## gaseous WOCl2
ωB97M(2)//PBE0-D3(BJ) results
remark: a ground state's spin is unsure
energy of the broken-symmetry singlet relative to the triplet: 2.5 kJ/mol

## hydroxylated α-Al2O3(0001), with 15.3 bridging OH per nm², reaction O-H* + HfCl4 → O-HfCl3* + HCl (first ligand exchange), 1.37 nm² cell
ωB97M-V//r²SCAN+rVV10 results
remark: r2SCAN+rVV10 missed its lab check on barriers; other bonds change too
energy barrier of the reverse surface reaction, from adsorbed products: 0.85 eV

## Si(111), with one H on each top Si atom, then modified (H replaced by Cl: 5.2 per nm²), recoil ejection of SiCl from the surface, kick along the outward normal to the group SiCl as a whole, which has 3 Si-Si bonds to the surface and whose Si lies 2.07 Å below the highest atom, 1.15 nm² cell at 0 K
DFT (r2SCAN) results
mean length of its Si-Si bonds to the surface (before the kick): 2.35 Å
Si-Cl bond length within the group (before the kick): 2.07 Å
pre-recoil total Bader charge of the fragment: -0.24 e

## amorphous hydrogenated silicon carbonitride (a-SiCN:H) containing 39 at.% hydrogen (Si36N22C28H54 model), reaction Si-H + HBr → Si-Br + H2 of one molecule with one Si-H bond, at one 1.5 Å bond picked for a low transition state, with the attacked Si bonded to 1 H, 1 N and 2 C, and the leaving H to 1 Si, in the product
r²SCAN+rVV10 results
remark: the glass is a bond-switching model
Si–Br_mol distance at the attacked Si: 2.28 Å